Simulation summary

Formula; Symmetry; Method; Result
BaSn3; P63/mmc; r²SCAN; "rms displacement at 298 K (Ba, c) 0.140 Å; rms displacement at 298 K (Ba, perpendicular to c) 0.123 Å; rms displacement at 298 K (Sn, c) 0.121 Å; rms displacement at 298 K (Sn, perpendicular to c) 0.126 Å"
EuNaAsS4; Ama2, orthorhombic; r²SCAN; "rms displacement at 298 K (As, a) 0.103 Å; rms displacement at 298 K (As, b) 0.101 Å; rms displacement at 298 K (As, c) 0.098 Å; rms displacement at 298 K (S, a) 0.131 Å; rms displacement at 298 K (S, b) 0.125 Å; rms displacement at 298 K (S, c) 0.134 Å"
Zr3Al4C6 (zirconium aluminum carbide); R-3m, rhombohedral; r²SCAN; "rms displacement at 298 K (Zr, c) 0.052 Å; rms displacement at 298 K (Zr, perpendicular to c) 0.051 Å; rms displacement at 298 K (Al, c) 0.061 Å; rms displacement at 298 K (Al, perpendicular to c) 0.062 Å; rms displacement at 298 K (C, c) 0.061 Å; rms displacement at 298 K (C, perpendicular to c) 0.061 Å"
MgSrB2O5; P21/c, monoclinic; r²SCAN; "rms displacement at 298 K (Sr, a) 0.092 Å; rms displacement at 298 K (Sr, b) 0.087 Å; rms displacement at 298 K (Sr, c) 0.080 Å; rms displacement at 298 K (Mg, a) 0.096 Å; rms displacement at 298 K (Mg, b) 0.078 Å; rms displacement at 298 K (Mg, c) 0.074 Å"
YScO2(O2); Cm; r²SCAN; "rms displacement at 298 K (Y, a) 0.061 Å; rms displacement at 298 K (Y, b) 0.058 Å; rms displacement at 298 K (Y, c) 0.062 Å; rms displacement at 298 K (Sc, a) 0.067 Å; rms displacement at 298 K (Sc, b) 0.068 Å; rms displacement at 298 K (Sc, c) 0.060 Å"
β-CrO2H; Pmn21, orthorhombic; r2SCAN+U; "rms displacement at 298 K (H, a) 0.131 Å; rms displacement at 298 K (H, b) 0.114 Å; rms displacement at 298 K (H, c) 0.114 Å"
NaLiNiPO4F; P21/c, monoclinic; r2SCAN+U; "rms displacement at 298 K (Ni, a) 0.075 Å; rms displacement at 298 K (Ni, b) 0.070 Å; rms displacement at 298 K (Ni, c) 0.069 Å; rms displacement at 298 K (P, a) 0.068 Å; rms displacement at 298 K (P, b) 0.065 Å; rms displacement at 298 K (P, c) 0.068 Å"
EuIr4In2Ge4 (europium iridium indium germanide); I-42m, tetragonal; r²SCAN; "rms displacement at 298 K (Eu, c) 0.096 Å; rms displacement at 298 K (Eu, perpendicular to c) 0.094 Å; rms displacement at 298 K (Ir, c) 0.061 Å; rms displacement at 298 K (Ir, perpendicular to c) 0.062 Å; rms displacement at 298 K (In, c) 0.104 Å; rms displacement at 298 K (In, perpendicular to c) 0.074 Å"
FeY2SbO7; Imma, orthorhombic; r2SCAN+U; "rms displacement at 298 K (Y, a) 0.069 Å; rms displacement at 298 K (Y, b) 0.086 Å; rms displacement at 298 K (Y, c) 0.082 Å; rms displacement at 298 K (Fe, a) 0.065 Å; rms displacement at 298 K (Fe, b) 0.062 Å; rms displacement at 298 K (Fe, c) 0.061 Å"
HfNa2Si2O7; P-1, triclinic; r²SCAN; "rms displacement at 298 K (Na, a) 0.138 Å; rms displacement at 298 K (Na, b) 0.132 Å; rms displacement at 298 K (Na, c) 0.127 Å; rms displacement at 298 K (Hf, a) 0.062 Å; rms displacement at 298 K (Hf, b) 0.065 Å; rms displacement at 298 K (Hf, c) 0.065 Å"
Na2Ge3P3; C2/m, monoclinic; r²SCAN; "rms displacement at 298 K (Na, a) 0.198 Å; rms displacement at 298 K (Na, b) 0.153 Å; rms displacement at 298 K (Na, c) 0.167 Å; rms displacement at 298 K (Ge, a) 0.107 Å; rms displacement at 298 K (Ge, b) 0.094 Å; rms displacement at 298 K (Ge, c) 0.113 Å"
CsLiBr2; P4/nmm; r2SCAN+rVV10; "rms displacement at 298 K (Cs, c) 0.160 Å; rms displacement at 298 K (Cs, perpendicular to c) 0.177 Å; rms displacement at 298 K (Li, c) 0.159 Å; rms displacement at 298 K (Li, perpendicular to c) 0.194 Å; rms displacement at 298 K (Br, c) 0.168 Å; rms displacement at 298 K (Br, perpendicular to c) 0.171 Å"